Relaxed structures from a DFT study of these cases:
- an N vacancy with added H near the interface of Al2O3 on GaN(0001)
- an N vacancy near the interface of Al2O3 on GaN(0001)

They can include metastable forms and reference structures, such as a clean host or a free molecule. Learned potentials proposed many of the starting structures, and made any amorphous part.

A periodic cell (Al52Ga75H5N74O79, charge +3, net moment 1 μB), relaxed in HSE06:
285
Lattice="11.4785 0 0 -0.4415 11.47 0 -0.3313 -0.3754 23.6772" pbc="T T T"
N 7.855 5.502 0.045
N 0.793 10.094 0.046
N 8.737 2.461 0.117
N 2.525 4.01 0.084
N 10.952 4.791 0.14
N 6.539 0.177 0.237
N 0.335 1.691 0.195
N 4.749 6.271 0.171
N 6.961 8.561 0.157
N 3.903 9.371 0.184
N 1.68 7.066 0.27
N 10.04 7.839 0.298
N 9.155 10.897 0.289
Ga 5.16 1.486 0.659
Ga 2.158 2.193 0.679
Ga 7.354 3.741 0.661
Ga 4.319 4.473 0.729
Ga 2.545 10.631 0.732
Ga 8.298 0.735 0.845
Ga 10.472 3.007 0.754
Ga 1.224 5.245 0.792
Ga 9.567 6.013 0.787
Ga 6.556 6.758 0.758
Ga 3.486 7.584 0.797
Ga 0.334 8.368 0.82
Ga 5.667 9.835 0.814
Ga 10.964 11.341 0.792
Ga 8.681 9.094 0.876
N 5.186 1.444 2.665
N 2.114 2.196 2.669
N 10.503 2.967 2.721
N 7.405 3.732 2.678
N 4.323 4.496 2.71
N 6.537 6.794 2.73
N 3.447 7.574 2.748
N 2.542 10.626 2.711
N 10.955 11.381 2.745
N 8.291 0.696 2.783
N 1.232 5.266 2.775
N 9.609 6.023 2.753
N 0.35 8.343 2.768
N 8.727 9.098 2.809
N 5.651 9.861 2.762
Ga 3.439 0.934 3.326
Ga 0.355 1.697 3.343
Ga 5.655 3.211 3.308
Ga 2.578 3.956 3.291
Ga 10.915 4.743 3.327
Ga 7.837 5.502 3.343
Ga 4.774 6.284 3.325
Ga 1.684 7.081 3.328
Ga 6.511 0.19 3.352
Ga 8.727 2.484 3.358
Ga 10.055 7.811 3.371
Ga 6.96 8.576 3.385
Ga 3.876 9.37 3.353
Ga 0.797 10.124 3.389
Ga 9.181 10.888 3.385
N 6.521 0.187 5.315
N 3.426 0.938 5.308
N 0.355 1.694 5.324
N 8.754 2.471 5.334
N 5.66 3.219 5.286
N 2.573 3.967 5.312
N 10.938 4.74 5.344
N 7.859 5.515 5.313
N 4.771 6.302 5.294
N 1.676 7.061 5.33
N 10.068 7.802 5.339
N 6.975 8.593 5.339
N 3.87 9.361 5.322
N 9.192 10.882 5.348
N 0.786 10.106 5.351
Ga 1.242 5.259 5.618
Ga 8.292 0.678 5.942
Ga 5.191 1.447 5.932
Ga 7.42 3.736 5.935
Ga 4.362 4.513 5.868
Ga 9.61 6.03 5.945
Ga 6.546 6.805 5.922
Ga 3.455 7.574 5.915
Ga 5.645 9.874 5.931
Ga 11.391 -0.086 5.982
Ga 2.105 2.184 5.951
Ga 10.515 2.946 5.968
Ga 0.337 8.328 5.961
Ga 8.749 9.093 5.956
Ga 2.548 10.629 5.958
N 4.354 4.544 7.82
N 8.294 0.658 7.906
N 5.164 1.455 7.898
N 2.088 2.239 7.95
N 7.429 3.739 7.902
N 9.617 6.018 7.915
N 6.555 6.827 7.877
N 3.436 7.572 7.881
N 0.343 8.297 7.931
N 8.779 9.081 7.916
N 5.641 9.883 7.888
N 2.526 10.634 7.927
N -0.072 -0.085 7.958
N 10.537 2.936 7.958
Ga 2.682 3.969 8.449
Ga 6.511 0.199 8.542
Ga 8.715 2.416 8.546
Ga 5.657 3.224 8.493
Ga 4.8 6.323 8.476
Ga 6.988 8.627 8.505
Ga 3.891 9.39 8.515
Ga 3.424 0.93 8.581
Ga 7.81 5.535 8.56
Ga 1.738 7.257 8.649
Ga 10.058 7.789 8.6
Ga 0.78 10.102 8.612
Ga 9.188 10.868 8.568
Ga 0.361 1.656 8.67
Ga 10.649 4.665 8.697
N 5.628 3.251 10.418
N 2.673 4.211 10.377
N 4.821 6.348 10.394
N 6.983 8.677 10.435
N 3.871 9.342 10.45
N 6.48 0.249 10.484
N 3.397 0.883 10.548
N 8.754 2.443 10.479
N 7.813 5.529 10.521
N 10.064 7.733 10.546
N 9.183 10.855 10.512
H 2.564 3.232 10.595
N 10.864 4.715 10.587
N 1.699 7.036 10.556
N 0.791 9.989 10.577
N 0.319 1.562 10.688
Ga 1.184 5.249 11.029
Ga 7.402 3.707 11.057
Ga 4.487 4.617 11.087
Ga 6.536 6.9 11.085
Ga 3.526 7.574 11.096
Ga 8.748 9.087 11.107
Ga 5.637 9.931 11.077
Ga 8.266 0.657 11.18
Ga 5.165 1.512 11.174
Ga 10.464 2.882 11.226
Ga 2.558 10.498 11.196
Ga 9.503 6.035 11.331
Ga 0.31 8.225 11.293
Ga -0.592 11.16 11.324
Ga 1.998 1.599 11.561
H 8.318 0.604 12.715
O 1.101 5.028 12.836
O 6.575 7.435 12.835
O 4.812 1.887 12.934
O 7.303 3.353 12.862
O 4.77 4.768 12.928
O 3.878 7.519 12.883
O 9.076 8.954 12.921
O 5.258 10.049 12.866
O 2.492 10.919 13.038
O 1.85 2.472 13.108
O 10.385 3.013 13.116
O -0.263 10.69 13.111
O 9.016 6.142 13.154
O 0.232 7.826 13.159
Al 8.124 7.692 13.701
Al 5.594 3.268 13.767
Al 5.273 8.45 13.829
Al 8.678 2.916 13.936
Al 0.469 3.641 13.862
Al 4.058 6.091 13.921
Al 0.861 6.381 13.974
Al 4.112 11.001 13.965
Al 10.543 9.182 14.123
Al 1.102 11.098 14.365
Al 2.822 2.388 14.637
O 2.461 6.176 14.749
O 8.662 1.329 14.75
O -0.268 5.218 14.834
O 6.951 8.668 14.856
O 5.555 0.506 15.037
O 4.139 3.557 15.008
Al 9.334 5.762 14.953
O 4.21 9.486 14.964
O 5.082 6.916 15.056
O 9.632 7.648 15.101
O 3.082 0.689 15.183
O 0.43 0.769 15.222
O 6.696 2.985 15.211
O 8.971 4.051 15.193
O 0.683 9.569 15.234
O 9.434 10.264 15.226
Al 10.146 0.517 15.401
O 1.35 3.14 15.384
Al 7.048 1.181 15.621
O 7.519 5.977 15.657
Al 7.954 9.669 15.959
Al 6.496 7.358 16.139
Al 7.456 4.252 16.301
Al 4.544 0.844 16.539
Al 2.459 6.513 16.496
O 7.271 11.126 16.583
Al 0.609 2.006 16.689
Al 4.341 3.959 16.746
Al -0.136 5.129 16.661
Al 4.074 9.193 16.663
O 10.316 1.516 16.836
O 0.749 6.617 16.783
O 2.62 8.226 16.834
O 9.74 5.851 16.943
Al 0.954 8.994 16.893
Al 9.587 7.627 17.064
O 7.947 8.293 17.081
O 6.167 1.469 17.227
O 3.795 2.357 17.269
O 5.914 4.529 17.365
O 3.206 5.208 17.402
O 5.322 8.082 17.353
O 10.734 8.915 17.444
O 0.049 3.62 17.522
O 3.995 10.771 17.483
O 8.504 3.855 17.775
Al 7.146 0.384 18.109
O 1.515 1.412 18.14
Al 9.527 2.48 18.054
O 1.529 9.828 18.459
Al 9.051 5.375 18.719
O 8.494 1.204 18.78
Al 3.27 2.319 18.969
O 9.671 7.206 18.997
Al 5.061 7.697 19.071
Al 10.283 9.357 19.121
Al 1.542 -0.031 19.2
Al 5.877 4.649 19.205
O 5.911 10.807 19.271
O -0.628 11.058 19.306
Al 0.307 3.498 19.4
O 2.132 3.688 19.377
Al 2.916 5.333 19.386
O 4.633 6.025 19.408
O 1.645 6.651 19.428
O 3.734 8.825 19.444
O 8.688 10.141 19.381
Al 4.098 10.659 19.385
O 10.559 2.228 19.497
O 10.697 4.978 19.456
O 3.386 0.602 19.603
Al 9.867 0.529 19.7
O 4.79 3.28 19.658
O 7.521 5.209 19.713
Al 1.928 8.452 19.655
Al -0.221 6.682 19.834
O 6.487 8.111 19.945
Al 7.117 9.697 19.88
O 0.09 8.51 20.085
O 1.58 -0.29 21.137
O 6.727 2.105 21.349
O 0.527 3.642 21.323
O 3.033 5.158 21.308
O 3.972 10.63 21.334
O 9.325 0.647 21.427
Al 5.23 2.947 21.54
O 5.792 4.776 21.529
O 2.024 8.641 21.476
O 3.401 2.292 21.557
O 8.956 3.868 21.596
Al 7.591 5.135 21.645
O 10.769 6.328 21.571
O 7.244 9.762 21.649
Al 3.157 0.46 21.671
O 8.011 6.924 21.735
O 4.825 7.647 21.751
O 10.028 9.272 21.761
Al 0.47 9.595 21.77
Al 8.338 2.144 21.903
Al 2.232 3.654 21.853
Al 10.598 4.53 21.924
Al 6.625 8.076 21.888
Al 4.473 5.904 21.98
Al 3.654 9.006 21.997
Al 9.615 7.538 22.146
Al 8.764 10.487 22.142
H 6.247 -0.23 22.895
H -0.024 1.291 22.853
H 1.341 6.712 22.928
N 3.091 0.515 23.654
N 5.261 2.867 23.658
